gaseous GeH2(GeH3), name: (germyl)dihydridogermanium by ωB97X-D3(BJ) → Hirshfeld charge at the Ge center 0.11 e, Hirshfeld charge per terminal H on the central Ge atom -0.06 e, Hirshfeld charge on the germyl ligand 0.01 e, Hirshfeld spin population on the central Ge atom 0.80, Hirshfeld spin density on each terminal H of the central Ge atom 0.04, Hirshfeld spin population on the germyl ligand 0.12